Simulation summary

r2SCAN gives a (11-20)-oriented surface of ordered Sn0.8Ge0.2Te in R-3m (8.8 Å thin film) a calculated energy band gap of 0.52 eV.
vdW-DF gives a neutral Tl monovacancy (V_Tl) in CsLiTlBi in R3m (32-site supercell, all Δμ = 0 relative to the elemental phases) (remark: doubtful: it includes the strain energy of another functional's geometry) a defect formation energy of 0.70 eV.
HSE06 predicts that a neutral native La interstitial (La_i) in LaRhGa5 in P4/mmm (28-site supercell, all Δμ = 0 relative to the elemental phases) (remark: doubtful: it includes the strain energy of another functional's geometry) has a defect formation energy of -1.50 eV.
r2SCAN gives a (100)-oriented surface of KLaNb2O6 in I-42m (8.5 Å thin film) a mean density of states in a window of roughly ±0.2 eV centred on E_F of 0.340 states/eV per atom.
HSE06 predicts that a (11-20)-oriented surface of La2GaAl2Ge in P-6m2 (6.5 Å thin film) has a calculated energy band gap of 0.00 eV.
r2SCAN gives a neutral vanadium monovacancy (v_V) (site 1 of 2) in V3GaN in Cmcm (calculated in a cell of 30 atoms) a maximum change in position of a host atom of 0.137 Å.
HSE06 gives a (10-10)-cut slab of Ti6CuTe2 (roughly 12 angstroms thick, using the ordered phase's crystallographic axes) (remark: doubtful: the cells may be in different spin or electronic states, so their differences needn't come from the stated change) a work function of 3.73 eV.
HSE06 predicts that a (100) film of ZrAgAl (about 11 Å thick) has a calculated energy band gap of 0.00 eV.
HSE12 predicts that a (100)-oriented surface of AgCl (silver(I) chloride) in P4_2/mnm (3.5 Å thin film) has an ionization potential of 6.57 eV. When AgCl (Fm-3m) is measured, the ionisation energy is 6 eV (photoemission threshold).
r2SCAN gives the (100) surface of MgLaY in I4mm (9.4 Å film) an average distance from each atom to its closest neighbor of 3.301 Å, a distance between the top and bottom atomic planes of the slab of 8.106 Å and a shortest nearest-neighbor distance of 3.202 Å.
PBEsol+D3(BJ) gives SrAu2Cu in R-3m (remark: doubtful: it includes the strain energy of another functional's geometry) a formation enthalpy of -0.34 eV atom⁻¹.
r2SCAN+SOC gives the (10-10) surface of Sc3Ru2PdIn3 in P-62m (6.6 Å film) a mean density of states in a window of roughly ±0.2 eV centred on E_F of 0.734 states/eV per atom.